Computed values

[MACE-MPA-0 (machine-learned potential)] rock-salt VC (Fm-3m): shear modulus (Hill average) = 197.2 GPa, Young's modulus (Hill average) = 498.3 GPa, elastic constant C11 = 716.0 GPa, elastic constant C12 = 169.3 GPa, elastic constant C44 = 158.1 GPa, Poisson's ratio (Hill average) = 0.264; vs observed: shear modulus = 157 GPa (298 K), Young's modulus = 434 GPa (297 K), Poisson's ratio = 0.22 (298 K)
[PBE] ScIn₃N₄ (Pm3̄m): shear modulus (Hill average) = 99.17 GPa, Young's modulus (Hill average) = 248.4 GPa, elastic constant C11 = 263.8 GPa, elastic constant C12 = 119.0 GPa, elastic constant C44 = 122.5 GPa, Poisson's ratio (Hill average) = 0.253
[GFN1-xTB (tight binding)] SnSi₅ (P3m1): shear modulus (Hill average) = 36.20 GPa, Young's modulus (Hill average) = 93.74 GPa, elastic constant C11 = 126.9 GPa, elastic constant C12 = 50.34 GPa, elastic constant C13 = 44.67 GPa, elastic constant C33 = 152.7 GPa
[MACE-MPA-0+D3(BJ) (machine-learned potential)] Cu₂GaAlO₄ (P3̄m1): shear modulus (Hill average) = 65.32 GPa, Young's modulus (Hill average) = 172.9 GPa, elastic constant C11 = 248.2 GPa, elastic constant C12 = 85.56 GPa, elastic constant C13 = 96.08 GPa, elastic constant C33 = 485.4 GPa
[PET-OMat-S (machine-learned potential)] TiHfN2 (P-6m2): shear modulus (Hill average) = 85.23 GPa, Young's modulus (Hill average) = 225.1 GPa, Poisson's ratio (Hill average) = 0.320, longitudinal speed of sound in a polycrystal = 6.213 km/s, transverse speed of sound in a polycrystal = 3.194 km/s, elastic Debye temperature = 457.2 K
[PET-OMat-S (machine-learned potential)] L12-ordered Fe₃Au: shear modulus (Hill average) = 39.01 GPa, Young's modulus (Hill average) = 106.2 GPa, elastic constant C11 = 147.2 GPa, elastic constant C12 = 118.1 GPa, elastic constant C44 = 73.61 GPa, Poisson's ratio (Hill average) = 0.361
[MACE-MPA-0 (machine-learned potential)] Ga3PAsSb (Cm): shear modulus (Hill average) = 33.07 GPa, Young's modulus (Hill average) = 84.12 GPa
[PET-MAD-S 1.6 (machine-learned potential)] TaSiC₂ (P6₃mc): shear modulus (Hill average) = 92.95 GPa, Young's modulus (Hill average) = 242.5 GPa, elastic constant C11 = 351.9 GPa, elastic constant C12 = 94.15 GPa, elastic constant C13 = 161.4 GPa, elastic constant C33 = 323.6 GPa